Simulation summary

PtHoAs (P6_3/mmc, hexagonal), neutral vacant holmium site (Va_Ho), Ho-rich / DFT (r2SCAN) / E_f 4.12 eV
AlPd2Eu (Pnma, orthorhombic), neutral vacant aluminum site (Va_Al), Al-rich / DFT (r2SCAN) / E_f 1.97 eV
Bi2Ga4O9 (Pbam), neutral O vacancy, O-rich / DFT (r2SCAN) / E_f 4.15 eV
rhombohedral bismuth(III) selenide, neutral vacant selenium site (Va_Se), Se-rich / r2SCAN+rVV10 / E_f 1.91 eV